{"formula": "amorphous WO3", "case": "one H2 molecule, at one cell's lowest site, centred 2.9 Å from the nearest atom of the undisturbed glass, closest contact H to O 2.67 Å", "xc": "PBE0-D3(BJ) on r2SCAN+rVV10 geometries", "remark": "not checked against measurements; a learned potential made the glass; its cells are open ones, with large voids; a structure isn't fully relaxed", "solution energy (from the free gas, negative if bound) [eV]": -0.14}
{"formula": "platinum dialuminide (PtAl2)", "sg": "Fm-3m", "case": "Si_Al", "xc": "r²SCAN", "remark": "not checked against measurements", "solution energy (against bulk Si and bulk Al) [eV]": 0.49}
{"formula": "CoSi2", "sg": "Fm-3m", "case": "interstitial H, most stable site, H taken from H2 gas", "xc": "RPBE on rescaled r2SCAN geometries", "remark": "not checked against measurements", "solution energy (without zero-point energy) [eV]": 0.98, "solution energy (with zero-point energy from r2SCAN) [eV]": 1.05}
{"formula": "cobalt (Co)", "sg": "Fm-3m", "case": "one bromine atom captured by a single vacancy, ferromagnetic, Br next to 12 Co, including the vacancy's formation, Br taken from Br2 gas", "xc": "PBEsol on rescaled RPBE geometries", "remark": "not checked against measurements", "solution energy (without zero-point energy) [eV]": 2.38, "solution energy (with zero-point energy from RPBE) [eV]": 2.39}